First-principles data

HISS gives V_O near the interfaces of SiO2 on the two polar faces of 4H-SiC (3.1 Å into the amorphous SiO2 from interface 1, the Si face, (0001), of 4H-SiC against SiO2, total charge 0, reaction: Si-Si + HF → Si-F + H-Si) (remark: one path at one site in one model; not checked against measurements) an initial-state energy relative to the isolated neutral site and gas-phase HF of 0.41 eV, an ETS − E(site⁰) − E(HF, gas) of 1.14 eV and a final-state energy relative to the isolated neutral site and gas-phase HF of -1.50 eV. HISS gives a regular Si-Si bond near the interface of SiO2 on relaxed Si0.25Ge0.75(001) (0.7 Å into the Si0.25Ge0.75 from interface 2, total charge 0, reaction: Si-Si + HF → Si-F + H-Si) (remark: one path at one site in one model; not checked against measurements) an initial-state energy relative to the isolated neutral site and gas-phase HF of -0.03 eV, an ETS − E(site⁰) − E(HF, gas) of 1.95 eV and a final-state energy relative to the isolated neutral site and gas-phase HF of -0.04 eV. RPBE predicts that an O vacancy near the interface of SiO2 on a Si0.5Ge0.5(001) layer strained to the Si lattice (2.0 Å into the amorphous SiO2 from interface 1, total charge 0, reaction: Si-Si + HF → Si-F + H-Si) (remark: one path at one site in one model; an end point may not be fully relaxed; not checked against measurements) has an initial-state energy relative to the isolated neutral site and gas-phase HF of 0.39 eV.